According to r2SCAN meta-GGA, Sc3PtGa3Ge2 (P-62m) has a minimum Ga–Ge interatomic distance of 2.59 Å, a minimum Pt–Ga interatomic distance of 2.60 Å and a minimum Sc–Pt interatomic distance of 2.78 Å.
At the r2SCAN meta-GGA level, SnGa$_{6}$Mg$_{2}$ (Imm2) shows a NN Ga–Ga separation of 2.54 Å, a minimum Mg–Ga interatomic distance of 2.75 Å and a minimum Ga–Sn interatomic distance of 2.99 Å.
According to r2SCAN meta-GGA, Pt$_{3}$Hf$_{2}$Mg (Imma) has a minimum Hf–Pt interatomic distance of 2.75 Å and a minimum Mg–Pt interatomic distance of 2.96 Å.
According to r2SCAN meta-GGA, Ba2Pd4GaSn (P-3m1) has a minimum Pd–Ga interatomic distance of 2.65 Å, a minimum Pd–Sn interatomic distance of 2.67 Å and a minimum Ba–Pd interatomic distance of 3.18 Å.
According to r2SCAN meta-GGA, YErNa$_{2}$S$_{4}$ (P2/m) has a minimum Er–S interatomic distance of 2.72 Å, a minimum Y–S interatomic distance of 2.74 Å and a minimum Na–S interatomic distance of 2.90 Å.
At the r2SCAN+U level, CrAcTeO$_{6}$ (P312) shows a minimum Te–O interatomic distance of 1.93 Å, a minimum Cr–O interatomic distance of 1.99 Å and a minimum Ac–O interatomic distance of 2.53 Å.
According to r2SCAN meta-GGA, CrBaCsH$_{6}$ (P3m1) has a minimum Cr–H interatomic distance of 1.74 Å, a minimum Ba–H interatomic distance of 2.66 Å and a minimum Cs–H interatomic distance of 2.96 Å.
At the r2SCAN meta-GGA level, Nb5Ir4Zn (P4/mmm) shows a minimum Nb–Ir interatomic distance of 2.78 Å and a minimum Nb–Zn interatomic distance of 2.84 Å.
At the r2SCAN meta-GGA level, Zr6InBi2 (P-62m) shows a minimum Zr–In interatomic distance of 2.82 Å and a minimum Zr–Bi interatomic distance of 2.98 Å.
At the r2SCAN meta-GGA level, Zr$_{2}$ULa$_{3}$N$_{6}$ (C2/m) shows a minimum U–N interatomic distance of 2.29 Å, a minimum Zr–N interatomic distance of 2.31 Å and a minimum La–N interatomic distance of 2.65 Å.
At the r2SCAN meta-GGA level, TiPdF$_{6}$ (R$\bar{3}$) shows a minimum Ti–F interatomic distance of 1.87 Å and a minimum Pd–F interatomic distance of 2.16 Å.
At the r2SCAN+rVV10 level, Na$_{2}$CsCl$_{3}$ (Immm) shows a minimum Na–Cl interatomic distance of 2.68 Å and a minimum Cs–Cl interatomic distance of 3.54 Å.
At the r2SCAN meta-GGA level, La4InSn3 (Pmm2) shows a minimum In–Sn interatomic distance of 2.95 Å, a NN Sn–Sn separation of 3.03 Å and a minimum La–Sn interatomic distance of 3.33 Å.
At the r2SCAN+rVV10 level, SnScTlS$_{3}$ (Cmcm) shows a minimum Sc–S interatomic distance of 2.56 Å, a minimum Sn–S interatomic distance of 2.58 Å and a minimum Tl–S interatomic distance of 2.90 Å.
According to r2SCAN+rVV10, MnMgSe$_{2}$ (Pna2$_{1}$) has a minimum Mn–Se interatomic distance of 2.53 Å and a minimum Mg–Se interatomic distance of 2.56 Å.
According to r2SCAN meta-GGA, RhSc$_{2}$Ge$_{3}$ (Cm) has a minimum Rh–Ge interatomic distance of 2.39 Å, a minimum Sc–Rh interatomic distance of 2.81 Å and a minimum Sc–Ge interatomic distance of 2.83 Å.